{"formula": "calcium zinc bromide Ca₂Zn₂Br", "sg": "#194", "xc": "r2SCAN+rVV10", "volume [Å³/atom]": 25.3}
{"formula": "Ca2Pd3Zn", "sg": "R-3m", "xc": "PBEsol", "density [g/cm³]": 7.07, "states at Fermi level [per eV per atom]": 0.31}
{"formula": "lithium calcium niobium nitride LiCa₃NbN₄", "sg": "#88", "xc": "r2SCAN with independent particles and HSE06's gap, where absorption reaches 1 per μm", "remark": "0.31 eV above the gap", "photon energy at which absorption reaches 1 per μm [eV]": 3.17}
{"formula": "La2Zn2I", "sg": "R-3m", "xc": "r2SCAN", "density [g/cm³]": 6.15, "energy above competing phases [meV/atom]": -55, "cohesive energy [eV/atom]": 3.22, "states at Fermi level [per eV per atom]": 0.25}